Simulation summary

Compound	Space group	System	Functional	Remark	⁶⁹Ga principal hyperfine coupling constant (smallest in magnitude) [MHz]	Intermediate-magnitude principal value of the ⁶⁹Ga hyperfine tensor [MHz]	⁶⁹Ga A-tensor eigenvalue of largest magnitude [MHz]
wurtzite gallium nitride	P6<sub>3</sub>mc, hexagonal	B incorporated on the Ga sublattice, charge +1, spin 1/2, about C3v symmetry, nucleus: Ga with 4 N at 1.95 Å, 2.96 Å from the atom with the most spin	HSE06 hybrid DFT	the isotropic part lacks core polarization	-4.83	-5.81	-5.81
beta-Ga2O3	C2/m	N on O's site, charge 0, spin 1/2, on the O site with 3 Ga at a mean 1.87 Å, about Cs symmetry, nucleus: Ga with 6 O at 1.94 to 2.09 Å, 3.47 Å from the atom with the most spin	HSE06 hybrid DFT	the isotropic part lacks core polarization	-4.08	-5.19	-5.19